Calculated properties

crystal; symmetry; functional; mean intraband plasma frequency [eV]
TaNiB2; Pnma, orthorhombic; r2SCAN, from the Fermi surface; 3.07
Au2Ga5Sb; P-3m1, trigonal; r2SCAN+rVV10, from the Fermi surface; 4.04
Th3Sb; I-4, tetragonal; r2SCAN, from the Fermi surface; 1.63
TaCo2B2; P31, trigonal; r2SCAN, from the Fermi surface; 1.58
Nb3P2Te2; R-3m, rhombohedral; r2SCAN+rVV10, from the Fermi surface; 3.08
PdPtTe3; R-3m; r2SCAN, from the Fermi surface; 4.10
Hf3H2S2; R-3m, rhombohedral; PBEsol, from the Fermi surface; 3.44
Li2LaTa2O7; I4/mmm, tetragonal; r2SCAN, from the Fermi surface; 2.60
AcCuSb2; P4/nmm; r2SCAN+rVV10, from the Fermi surface; 4.91
LuIrSn; P-62m, hexagonal; r2SCAN+rVV10, from the Fermi surface; 3.81
Lu4TcTe2; I4/mcm, tetragonal; r2SCAN+rVV10, from the Fermi surface; 1.98
La4Zn3As8; P-42m, tetragonal; r2SCAN+rVV10, from the Fermi surface; 4.49